Calculated properties

[transition-state theory on HSE06-D3(BJ)//r²SCAN+rVV10] Si(100)-(2×1), with one F on each dimer atom, etch step F2(g) → F (on a further Si and a further Si) + F (on a further Si), with the surface's Si-Si parted (the first reaction of F2 near the Si-Si back bond of (*Si)SiF3; once the site has reacted with 2 F2; Ge in place of one of the site's Si neighbours), 1.18 nm² cell (remark: r2SCAN+rVV10 missed its lab check on barriers; another bond may react more easily; the saddle may be that of another motion): log10 of the reaction rate per free site (s⁻¹) from the gas at 1 Torr and 25 °C = 1.8, log10 of the reaction rate per free site (s⁻¹) from the gas at 1 Torr and 250 °C = 2.4, log10 of the reaction rate per free site (s⁻¹) from the gas at 1 Torr and 600 °C = 2.8
[transition-state theory on r²SCAN+rVV10] hydroxylated α-cristobalite SiO2(101) (4.9 OH/nm², single silanols), etch step (*O)3SiF + CF4(g) → (*O)2SiF2 + *OCF3 (CF4 breaking the Si-O back bond), simulation cell of 1.63 nm² (remark: this method missed its lab check on barriers): log10 of the reaction rate per free site in s⁻¹ from the gas phase at 1 Torr and 25 °C = -51.0, log10 of the reaction rate per free site in s⁻¹ from the gas phase at 1 Torr and 250 °C = -28.2, log10 of the reaction rate per free site in s⁻¹ from the gas phase at 1 Torr and 600 °C = -15.9, log₁₀ of the surface reaction rate constant k (s⁻¹) from the adsorbed state at 25 °C = -44.2, log₁₀ of the surface reaction rate constant k (s⁻¹) from the adsorbed state at 250 °C = -20.2